[vdW-DF3-opt1] Hf5TaNbC3 (P3m1, no. 156): calculated band-gap energy = 0.00 eV
[sX-LDA] wurtzite CdS, +4.5% shear strain between [0001] and [11-20]: calculated band-gap energy = 1.69 eV [measured: unstrained CdS (P63mc): band gap = 2.4 eV (295 K)]